DFT results

[phonons alone in r2SCAN, at 300 K] ordered Zr0.5Ti1.5As (space group I4mm): mean free path of electrons at 300 K in r2SCAN = 7.4 nm
[phonons alone in r2SCAN, at 300 K] CaNiGa2 (space group Cmcm): mean free path of electrons at 300 K in r2SCAN = 7.5 nm